Calculated properties

DFT (PBEsol) predicts that GaAl2NP2 (space group #8) has a longitudinal sound velocity vl (polycrystalline) of 7.517 km/s, a vt (polycrystal) of 4.224 km/s and a ΘD (elastic) of 549.8 K. DFT (PBEsol) gives Ga3SnCN3 (space group #6) a longitudinal sound velocity vl (polycrystalline) of 6.844 km/s, a vt (polycrystal) of 3.912 km/s and a ΘD (elastic) of 556.7 K. DFT (PBEsol) gives Sr2PdIn3 (space group #8) a longitudinal sound velocity vl (polycrystalline) of 3.445 km/s, a vt (polycrystal) of 1.841 km/s and a ΘD (elastic) of 204.8 K. MACE-MPA-0 (machine-learned potential) gives TaCr2Mn (space group #216) a longitudinal sound velocity vl (polycrystalline) of 5.578 km/s, a vt (polycrystal) of 2.916 km/s and a ΘD (elastic) of 410.0 K.